{"compound": "rhombohedral KO8P2Sb", "space_group": "R-3", "method": "r²SCAN", "ab-plane hole mass [m_0]": 5.4, "c-axis hole effective mass [m_0]": 2.2}
{"compound": "monoclinic C14H15NO5S", "space_group": "Cc", "method": "r²SCAN+rVV10", "mh* normal to the bc plane [m_0]": 1.9, "c-axis hole effective mass [m_0]": 7.2}
{"compound": "BaMgBiI", "space_group": "R-3m", "method": "r²SCAN+rVV10", "ab-plane hole mass [m_0]": 0.75}
{"compound": "monoclinic Na4Ni7O24P6", "space_group": "Cm", "method": "r²SCAN+U", "hole effective mass along [010] [m_0]": 4.4, "effective hole mass along a direction 2° from the a axis [m_0]": 7.3}
{"compound": "monoclinic C8H17B10NO", "space_group": "P21", "method": "r²SCAN+rVV10", "hole effective mass along [010] [m_0]": 22}
{"compound": "orthorhombic CaCuHoSSe2", "space_group": "Cmcm", "method": "r²SCAN", "mh* along a [m_0]": 0.84, "c-axis hole effective mass [m_0]": 0.88, "hole effective mass along [010] [m_0]": 1.4}
{"compound": "monoclinic Cl4F2In2Nb", "space_group": "C2/m", "method": "r²SCAN+rVV10", "effective hole mass along a direction 4° from the a axis [m_0]": 1.6, "hole effective mass along [010] [m_0]": 3.0, "mh at 4° to the (001) plane normal [m_0]": 14}
{"compound": "monoclinic Dy2Se6Tl2Zr", "space_group": "C2/m", "method": "r²SCAN+rVV10", "hole effective mass mh* normal to the (001) plane [m_0]": 0.22, "hole effective mass along [010] [m_0]": 0.66, "mh* along a [m_0]": 0.94}
{"compound": "Pb2PaMoO6", "space_group": "C2/m", "method": "r²SCAN+U", "effective hole mass along a direction 14° from the a axis [m_0]": 1.4, "hole effective mass along [010] [m_0]": 3.7, "mh at 14° to the (001) plane normal [m_0]": 4.7}
{"compound": "monoclinic Hg2Mn3O8", "space_group": "C2/m", "method": "r²SCAN+U", "effective hole mass along a direction 7° from the a axis [m_0]": 4.3, "hole effective mass along [010] [m_0]": 4.5, "mh at 7° to the (001) plane normal [m_0]": 11}
{"compound": "SrSnS3", "space_group": "R-3", "method": "r²SCAN+rVV10", "ab-plane hole mass [m_0]": 2.1, "c-axis hole effective mass [m_0]": 3.0}
{"compound": "SrYAgSe3", "space_group": "P21/m", "method": "r²SCAN+rVV10", "hole effective mass along [010] [m_0]": 0.34, "hole effective mass at 4° from the a* axis [m_0]": 2.4, "hole effective mass at 4° from the c axis [m_0]": 10}
{"compound": "monoclinic Ca3CoO6Zn", "space_group": "C2/c", "method": "r²SCAN+U", "hole mass 10° off [101] [m_0]": 1.6, "hole effective mass at 24° from the c axis [m_0]": 6.0, "hole effective mass along [010] [m_0]": 9.5}
{"compound": "monoclinic Cl4CoKRb", "space_group": "P21/m", "method": "r²SCAN+U+rVV10", "hole effective mass along [010] [m_0]": 4.6, "hole mass 15° off [10−1] [m_0]": 26, "hole mass 3° off [101] [m_0]": 33}
{"compound": "trigonal Br6CsVY", "space_group": "P312", "method": "r²SCAN+U+rVV10", "ab-plane hole mass [m_0]": 28}
{"compound": "monoclinic CaCo2O8P2", "space_group": "C2/c", "method": "r²SCAN+U", "hole effective mass at 6° from the c axis [m_0]": 1.9, "hole effective mass at 6° from the a* axis [m_0]": 9.4, "hole effective mass along [010] [m_0]": 12}
{"compound": "monoclinic C3H10N2O3", "space_group": "P21/c", "method": "r²SCAN+rVV10", "mh* along a [m_0]": 3.4, "hole effective mass mh* normal to the (001) plane [m_0]": 40}
{"compound": "tetragonal CdClF2Tl", "space_group": "P4mm", "method": "r²SCAN+rVV10", "ab-plane hole mass [m_0]": 0.61}
{"compound": "monoclinic F4H2Np", "space_group": "P2/m", "method": "r²SCAN+rVV10", "hole effective mass along [010] [m_0]": 2.8, "mh* along a [m_0]": 9.0}
{"compound": "Ba2ScGaO5", "space_group": "Imma", "method": "r²SCAN", "mh* along a [m_0]": 0.59, "c-axis hole effective mass [m_0]": 1.4}
{"compound": "trigonal Li3P2Pr", "space_group": "P-3m1", "method": "r²SCAN", "ab-plane hole mass [m_0]": 1.1, "c-axis hole effective mass [m_0]": 0.17}
{"compound": "monoclinic AsPSiZn", "space_group": "Cc", "method": "r²SCAN", "hole effective mass at 13° from the a* axis [m_0]": 0.20, "hole effective mass along [010] [m_0]": 0.47, "hole effective mass at 13° from the c axis [m_0]": 0.79}
{"compound": "tetragonal ClPZn2", "space_group": "I-42d", "method": "r²SCAN", "ab-plane hole mass [m_0]": 1.1, "c-axis hole effective mass [m_0]": 1.0}
{"compound": "monoclinic C14H10Br2CoN2S2", "space_group": "P2/c", "method": "r²SCAN+rVV10", "mh at 5° to the (001) plane normal [m_0]": 45}
{"compound": "tetragonal FeLi6N4", "space_group": "P42/nmc", "method": "r²SCAN", "ab-plane hole mass [m_0]": 1.1, "c-axis hole effective mass [m_0]": 2.3}
{"compound": "monoclinic CePuRb2S4", "space_group": "P2/m", "method": "r²SCAN+rVV10", "hole effective mass along [010] [m_0]": 20}
{"compound": "triclinic CrO24P6Sb2V3", "space_group": "P1", "method": "r²SCAN+U", "hole mass 5° off [1−11] [m_0]": 6.4, "hole mass 5° off [11−1] [m_0]": 27}
{"compound": "BaMg2Cl6", "space_group": "P-31m", "method": "r²SCAN+rVV10", "ab-plane hole mass [m_0]": 9.2, "c-axis hole effective mass [m_0]": 2.9}
{"compound": "monoclinic HfNa2SSe2", "space_group": "C2/m", "method": "r²SCAN", "mh* along a [m_0]": 0.36, "hole effective mass along [010] [m_0]": 1.8, "hole effective mass mh* normal to the (001) plane [m_0]": 2.2}
{"compound": "tetragonal AlH5Rb2", "space_group": "P4/mmm", "method": "r²SCAN", "ab-plane hole mass [m_0]": 1.0, "c-axis hole effective mass [m_0]": 1.5}
{"compound": "monoclinic Li3Pu2S6Ti", "space_group": "C2/m", "method": "r²SCAN", "hole effective mass along [010] [m_0]": 2.7, "effective hole mass along a direction 3° from the a axis [m_0]": 3.7, "mh at 3° to the (001) plane normal [m_0]": 30}
{"compound": "rhombohedral iron(II) orthosilicate", "space_group": "R-3", "method": "r²SCAN+U", "ab-plane hole mass [m_0]": 36}